First-principles data

Crystal  Symmetry  System  Functional  Remark  Result
CrNiGe  Cmcm  -  GGA-PBEsol  -  DOS within ~0.4 eV of EF 0.664 states/eV per atom; largest on-site spin moment 2.276 μB
Ga3S4  I41/amd  -  r2SCAN+D4  -  DOS within ~0.4 eV of EF 0.263 states/eV per atom
LaAuGa2Al4  P4/mmm  Hg substituting for Au, 12.5% Hg  GGA-PBEsol  doubtful  DOS within ~0.4 eV of EF 0.313 states/eV per atom
Sc3In2Te6  C2/m  -  HSE06 hybrid DFT  -  DOS within ~0.4 eV of EF 0.225 states/eV per atom
Ca3Hf2TaN6  C2/m  -  SOGGA  -  DOS within ~0.4 eV of EF 0.153 states/eV per atom
Ta6Co12AsP11  P31m  -  optB88-vdW  -  DOS within ~0.4 eV of EF 0.588 states/eV per atom
Ba3Mg2Al7  C2/m  neutral V(Mg) center, 36-site supercell  HSE06 hybrid DFT  -  DOS within ~0.4 eV of EF 0.396 states/eV per atom
Sc2FeAg  P4/mmm  neutral Ag(Sc) center, 32-site supercell  GGA-PBEsol  -  DOS within ~0.4 eV of EF 0.636 states/eV per atom